First-principles data

Formula	System	Method	Remark	Result
bare W(110)	C atom (bonded to 2 H, C and S) of intact adsorbed BuSH, coverage 0.88 per nm²	r2SCAN ΔSCF on r2SCAN+rVV10 geometries	not checked against measurements; at best metastable, as a reacted form is lower	core-level C 1s binding-energy shift (relative to C bonded to 2 H, C and S in gaseous BuSH, after adding the adsorbate-free surface's work function) -1.35 eV; initial-state part of the C 1s shift (relative to C bonded to 2 H, C and S in gaseous BuSH, after adding the adsorbate-free surface's work function) 1.43 eV; final-state (screening) part of the C 1s shift (relative to C bonded to 2 H, C and S in gaseous BuSH, after adding the adsorbate-free surface's work function) -2.78 eV
half-monolayer (2×1) phase of O in triply coordinated sites on Mo(110)	C atom (in C9H17N2Zr; bonded to H, 2 C and Zr; one of 5 alike) of reacted ZrCp(NMe2)3 (split into C9H17N2Zr (on Mo and O) and C2H6N (on Mo)), areal coverage of 0.89 per square nanometer	r2SCAN ΔSCF on r2SCAN+rVV10 geometries	not checked against measurements; other products may be lower	core-level C 1s binding-energy shift (relative to C bonded to H, 2 C and Zr in gaseous ZrCp(NMe2)3, after adding the adsorbate-free surface's work function) 0.17 eV
β-Si3N4(0001) with 6.0 OH and 6.0 NH per nm²	C atom (in C12H33HfN4; bonded to 3 H and N; C-N 1.48 Å) of reacted Hf(NEtMe)4 (turned into C12H33HfN4 (with H from the slab, on O)), coverage 0.67 per nm²	r2SCAN ΔSCF on r2SCAN+rVV10 geometries	not checked against measurements; the surface is metastable, as it has a lower form; other products may be lower	core-level C 1s binding-energy shift (relative to C bonded to 3 H and N in gaseous Hf(NEtMe)4, a mean over 4 such atoms) 0.90 eV; initial-state part of the C 1s shift (relative to C bonded to 3 H and N in gaseous Hf(NEtMe)4, a mean over 4 such atoms) 1.68 eV; final-state (screening) part of the C 1s shift (relative to C bonded to 3 H and N in gaseous Hf(NEtMe)4, a mean over 4 such atoms) -0.78 eV
anatase TiO2(001) hydroxylated to 4.7 terminal OH groups/nm²	C atom (bonded to H and 2 N) of intact adsorbed imidazole, areal coverage of 0.78 per square nanometer	r2SCAN ΔSCF on r2SCAN+rVV10 geometries	not checked against measurements; the real surface's full reconstruction is left out	core-level C 1s binding-energy shift (relative to C bonded to H and 2 N in gaseous imidazole) 0.29 eV; initial-state part of the C 1s shift (relative to C bonded to H and 2 N in gaseous imidazole) 1.71 eV; final-state (screening) part of the C 1s shift (relative to C bonded to H and 2 N in gaseous imidazole) -1.42 eV
hydroxyl-covered monoclinic HfO2(-111) with OH densities of 2.3 nm⁻² (terminal) and 2.3 nm⁻² (bridging)	C atom (bonded to 3 C and Ru; one of 3 alike) of intact adsorbed (2,4-dimethylpentadienyl)(ethylcyclopentadienyl)ruthenium, areal coverage of 0.76 per square nanometer	r2SCAN ΔSCF on r2SCAN+rVV10 geometries	not checked against measurements	core-level C 1s binding-energy shift (relative to C bonded to 3 C and Ru in gaseous Ru(EtCp)(dmpd), a mean over 3 such atoms) 0.01 eV; initial-state part of the C 1s shift (relative to C bonded to 3 C and Ru in gaseous Ru(EtCp)(dmpd), a mean over 3 such atoms) 0.82 eV; final-state (screening) part of the C 1s shift (relative to C bonded to 3 C and Ru in gaseous Ru(EtCp)(dmpd), a mean over 3 such atoms) -0.81 eV
(101) face of alpha-cristobalite SiO2 carrying 4.9 hydroxyls per square nanometre as single silanols	C atom (in C8H17FeN2; bonded to 3 H and C; C-C 1.50 Å) of the adsorbed product of the step O-H* + Fe(iPr-amd)2 → O-Fe(iPr-amd)* + HiPr-amd (iPr-amd = N,N'-diisopropylacetamidinato), areal coverage of 0.61 per square nanometer	r2SCAN ΔSCF on r2SCAN+rVV10 geometries	not checked against measurements; the product may have lower forms; less sure, as electrons probably drifted into a level that the hole pulls down	core-level C 1s binding-energy shift (relative to C bonded to 4 H in gaseous CH4) -0.09 eV; final-state (screening) part of the C 1s shift (relative to C bonded to 4 H in gaseous CH4) -1.47 eV
In2O3(111) (bixbyite, clean surface)	C atom (bonded to O and 2 C) of intact adsorbed hexafluoroacetylacetone (enol), areal coverage of 0.56 per square nanometer	r2SCAN ΔSCF on r2SCAN+rVV10 geometries	not checked against measurements	core-level C 1s binding-energy shift (relative to C bonded to O and 2 C in gaseous Hhfac, 1.31, 1.36 and 1.52 Å from its heavy neighbours) -2.54 eV; initial-state part of the C 1s shift (relative to C bonded to O and 2 C in gaseous Hhfac, 1.31, 1.36 and 1.52 Å from its heavy neighbours) -1.32 eV; final-state (screening) part of the C 1s shift (relative to C bonded to O and 2 C in gaseous Hhfac, 1.31, 1.36 and 1.52 Å from its heavy neighbours) -1.22 eV
hydroxylated hexagonal La2O3(0001) (10.0 OH/nm²)	C atom (in C4H10Al; bonded to 2 H, C and Al; one of 2 alike) of the adsorbed product of the step O-H* + AlEt3 → O-AlEt2* + C2H6, areal coverage of 0.83 per square nanometer	HSE06 ΔSCF on r2SCAN+rVV10 geometries	not checked against measurements; one of several forms of this termination; the surface is metastable, as it has a lower form; the product may have lower forms; a little less sure, as it converged slowly	core-level C 1s binding-energy shift (relative to C bonded to 2 H, C and Al in gaseous AlEt3) -1.94 eV
bare m-ZrO2(-111) surface	C atom (bonded to O and Co, and to O of the surface) of intact adsorbed dicobalt hexacarbonyl tert-butylacetylene, areal coverage of 0.75 per square nanometer	r2SCAN ΔSCF on r2SCAN+rVV10 geometries	not checked against measurements; at best metastable, as a reacted form is lower; less sure, as electrons probably drifted into a level that the hole pulls down	core-level C 1s binding-energy shift (relative to C bonded to O and Co in gaseous CCTBA, a mean over 6 such atoms) -1.18 eV; final-state (screening) part of the C 1s shift (relative to C bonded to O and Co in gaseous CCTBA, a mean over 6 such atoms) -1.35 eV
clean Ru(0001) surface	C atom (bonded to 2 H, N and C; C-N 1.47 Å, C-C 1.53 Å; one of 3 alike) of intact adsorbed Zr(NEtMe)4, areal coverage of 0.63 per square nanometer	PBEsol ΔSCF on r2SCAN+rVV10 geometries	not checked against measurements	core-level C 1s binding-energy shift (relative to C bonded to 2 H, N and C in gaseous Zr(NEtMe)4, after adding the adsorbate-free surface's work function) -0.29 eV
uncovered (111) face of CoSi2 with a terminal silicon–cobalt–silicon trilayer	C atom (bonded to 3 C and O) of intact adsorbed tBuOH, areal coverage of 0.91 per square nanometer	PBEsol ΔSCF on r2SCAN+rVV10 geometries	not checked against measurements	core-level C 1s binding-energy shift (relative to C bonded to O and 3 C in gaseous tBuOH, after adding the adsorbate-free surface's work function) -0.13 eV
amorphous InGaZnO4 bearing 6.9 OH groups per square nanometer	C atom (in C6H17HfN2O; bonded to 2 H, N and C; C-N 1.46 Å, C-C 1.53 Å) of the adsorbed product of the step O-Hf(NEtMe)3* + H2O → O-Hf(NEtMe)2(OH)* + HNEtMe (earlier: Hf(NEtMe)4 binds at O-H and loses NEtMe as HNEtMe), areal coverage of 0.86 per square nanometer	r2SCAN ΔSCF on r2SCAN+rVV10 geometries	not checked against measurements; one small patch, and a learned potential made the glass; the surface is metastable, as it has a lower form; the product may have lower forms	core-level C 1s binding-energy shift (relative to C bonded to 2 H, N and C in gaseous Hf(NEtMe)4) -1.09 eV; initial-state part of the C 1s shift (relative to C bonded to 2 H, N and C in gaseous Hf(NEtMe)4) -0.27 eV; final-state (screening) part of the C 1s shift (relative to C bonded to 2 H, N and C in gaseous Hf(NEtMe)4) -0.82 eV
Si(100)-(2×1) slab with one NH2 at the same end of every dimer in a row and one H at the opposite end	C atom (bonded to 3 H and Al; one of 3 alike) of intact adsorbed AlMe3, areal coverage of 0.85 per square nanometer	r2SCAN ΔSCF on r2SCAN+rVV10 geometries	not checked against measurements	core-level C 1s binding-energy shift (relative to C bonded to 3 H and Al in gaseous AlMe3) -2.39 eV; initial-state part of the C 1s shift (relative to C bonded to 3 H and Al in gaseous AlMe3) -0.94 eV; final-state (screening) part of the C 1s shift (relative to C bonded to 3 H and Al in gaseous AlMe3) -1.45 eV
clean Rh(111) surface	C atom (in C6H18HfN3; bonded to 3 H and N; C-N 1.47 Å; one of 5 alike) of the adsorbed product of the step Hf(NMe2)4 → Hf(NMe2)3* + NMe2*, areal coverage of 1.01 per square nanometer	RPBE ΔSCF on r2SCAN+rVV10 geometries	not checked against measurements; the product may have lower forms	core-level C 1s binding-energy shift (relative to C bonded to 3 H and N in gaseous Hf(NMe2)4, a mean over 8 such atoms, after adding the adsorbate-free surface's work function) -0.55 eV
c-BN	complex of C incorporated on the B sublattice and C incorporated on the N sublattice (C_B–C_N), charge 0, atom: C with 1 C at 1.50 Å and 3 N at 1.53 Å, part of the defect	r2SCAN ΔSCF	such values missed their lab check	core-level C 1s binding-energy shift (relative to C on N's site at charge -1) 7.67 eV; initial-state part of the C 1s shift (relative to C on N's site at charge -1) 7.92 eV; final-state (screening) part of the C 1s shift (relative to C on N's site at charge -1) -0.25 eV
bare Pt(111)	C atom (in C2H5; bonded to 3 H and C) of the adsorbed product of the step ZnEt2 → ZnEt* + Et*, coverage 0.94 per nm²	PBEsol ΔSCF on r2SCAN+rVV10 geometries	not checked against measurements; the program warned about the relaxation's electronic state; the product may have lower forms	core-level C 1s binding-energy shift (relative to C bonded to 3 H and C in gaseous ZnEt2, after adding the adsorbate-free surface's work function) -1.09 eV